DFT results

* Fe3Os/HfO2 interface: r²SCAN (remark: a learned potential made the glass; this method failed a lab check: effective work function on HfO₂) effective work function 4.27 eV
* I41/amd Sn(101) on Cmce P(010): r²SCAN+rVV10 with HSE06 band edges (remark: this method failed a lab check: a barrier's change between two metals on one substrate) electron barrier 0.214 eV, hole barrier 0.179 eV
* InGaAs (In content 25%)/Al0.6875Ga0.3125As0.75Sb0.25 (substrate: GaAs(001)): HSE06 with spin–orbit coupling electron barrier from the first layer into the second 0.454 eV, hole barrier from the first layer into the second 0.0234 eV, theoretical first layer's gap 0.950 eV, theoretical second layer's gap 1.43 eV
* BaMoO4 (001) on top of AlInP2 (100) [zincblende (110)], lattice match 2: r²SCAN+rVV10 with HSE06 band edges valence offset (film less substrate) -3.69 eV, conduction offset (film less substrate) -0.356 eV
* body-centered cubic W (110) with a MnIr (112) overlayer: r²SCAN+rVV10 work of separation 4.74 J/m², shortest distance across 2.43 Å, contact potential -0.691 eV
* ScAlN2 (010) [wurtzite (10-10)] with an InSe (0001) (P-6m2) overlayer: r²SCAN+rVV10 work of separation 0.631 J/m², shortest distance across 3.04 Å, interface dipole 0.631 eV
* MoSe2/PtSTe bilayer: HSE06 with r²SCAN's spin-orbit shift theoretical lower sheet's gap 1.23 eV, theoretical upper sheet's gap 1.79 eV
* 4H-SiC with a Sc0.5Sn0.5O1.07N0.46 overlayer: r²SCAN with hybrid band edges (remark: a learned potential made the glass) hole barrier 1.06 eV
* NiGe (001) with a WC (10-10) overlayer: r²SCAN+rVV10 work of separation 3.02 J/m², shortest distance across 1.93 Å, contact potential 1.04 eV
* GaAsSb (Sb content 12.5%)/In0.125Al0.25Ga0.625As (substrate: GaAs(001)): HSE06 with spin–orbit coupling electron barrier from the first layer into the second 0.127 eV, hole barrier from the first layer into the second 0.295 eV, theoretical first layer's gap 1.06 eV, theoretical second layer's gap 1.48 eV
* InAs (100) with a TiN (100) overlayer: r²SCAN+rVV10 shortest distance across 2.32 Å, interface dipole -1.23 eV
* trigonal La2O3 (0001) with an AlAs (111)A overlayer: r²SCAN+rVV10 work of separation 1.85 J/m², shortest distance across 1.84 Å, interface dipole 1.76 eV
* Li2O (111) on top of Si (111), lattice match 2: r²SCAN+rVV10 with HSE06 band edges valence offset (film less substrate) -3.48 eV, conduction offset (film less substrate) 2.08 eV
* (110) zincblende gallium bismuthide surface: r²SCAN+rVV10 work function 4.16 eV
* HfTe3 (001) with a Rh (111) overlayer: r²SCAN+rVV10 work of separation 1.83 J/m², shortest distance across 2.56 Å, contact potential 0.180 eV
* Ru contact to ZnS (110): r²SCAN with HSE06 band edges (remark: this method failed a lab check: a barrier's change between two contacts on one III–V crystal; this method failed a lab check: a barrier's change between two nitrides or other such compounds on Si or Ge) electron barrier 1.34 eV, hole barrier 2.02 eV
* SrIn2P2 (10-12) on top of KMgF3 (100): r²SCAN+rVV10 with HSE06 band edges valence offset (film less substrate) 7.06 eV, conduction offset (film less substrate) -1.74 eV
* I-42d SiO2(001) on Pnma P2O5(100), fit 2: r²SCAN+rVV10 with HSE06 band edges valence offset (film less substrate) -0.559 eV, conduction offset (film less substrate) -0.339 eV
* LuMg (111)/hexagonal MoTe2 (0001) interface: r²SCAN+rVV10 with HSE06 band edges (remark: this method failed a lab check: a barrier's change between two metals on one substrate) electron barrier 0.360 eV, hole barrier 0.848 eV
* CoAl(110) on Hf-ended SrHfO3(101) (orthorhombic perovskite structure): r²SCAN+rVV10 with HSE06 band edges electron barrier 2.89 eV
* SnSb2Te4 (0001) with a tetragonal PbTiO3 (100) overlayer: r²SCAN+rVV10 work of separation 0.395 J/m², shortest distance across 3.20 Å, interface dipole 0.438 eV
* WSe2 (0001) with a SrS2 (112) overlayer: r²SCAN+rVV10 work of separation 0.408 J/m², shortest distance across 2.97 Å, interface dipole -0.134 eV
* SrCN2 (01-12) on top of Sb2Se3 (101): r²SCAN+rVV10 with HSE06 band edges valence offset (film less substrate) -0.325 eV, conduction offset (film less substrate) 2.74 eV
* BeO (10-10) on top of KLuS2 (10-14): r²SCAN+rVV10 with HSE06 band edges valence offset (film less substrate) -2.29 eV, conduction offset (film less substrate) 4.02 eV